Calculations on Ag6Ca5Ba in Cmmm, no. 65 with r2SCAN yield a CIE 1976 lightness of 77, a CIE 1976 a* coordinate of -5, a CIE b* of 0.00 and a CIELAB chroma C* of 5.